Simulation summary

| Formula | Symmetry | Case | Functional | Remark | Result |
|---|---|---|---|---|---|
| c-BN | - | Si–C complex (Si(B)–C(N)), charge +1, spin 1/2, about C3v symmetry, nucleus: N with 4 B at 1.56 Å, 4.24 Å from the atom with the most spin, mean of 3 alike | r²SCAN on HSE06 geometries | probably depends on the cell's size; in a test radical the isotropic part was over 25% off the all-electron value | isotropic part of the nitrogen-14 hyperfine tensor 1.17 MHz; ¹⁴N dipolar HFCC A_dip (A∥ = A_iso + 2A_dip) 1.06 MHz |
| AlN | - | Zn–Be complex (Zn(Al)–Be(Al)), charge -1, spin 1/2, about Cs symmetry, nucleus: N with 1 Be at 1.81 Å, 2 Al at 1.90 Å and 1 Zn at 2.24 Å, with the most spin | DFT-HSE06 | - | isotropic part of the nitrogen-14 hyperfine tensor 17.6 MHz; ¹⁴N dipolar HFCC A_dip (A∥ = A_iso + 2A_dip) 30.8 MHz; ¹⁴N NQCC 5.76 MHz; η_EFG 0.02; Voronoi atomic spin population ρ 0.654 electrons; s-orbital spin population in the atom's PAW sphere 0.015 electrons |
| wurtzite GaN | P63mc | interstitial Rh, charge 0, spin 1/2, about C1 symmetry, nucleus: N with 3 Ga at 1.85 to 2.10 Å and 1 Rh at 1.92 Å, 1.92 Å from the atom with the most spin | DFT-HSE06 | - | isotropic part of the nitrogen-14 hyperfine tensor 9.96 MHz; ¹⁴N dipolar HFCC A_dip (A∥ = A_iso + 2A_dip) 12.8 MHz; Voronoi atomic spin population ρ 0.248 electrons; s-orbital spin population in the atom's PAW sphere 0.007 electrons; atomic p spin population ρp (PAW sphere) 0.168 electrons |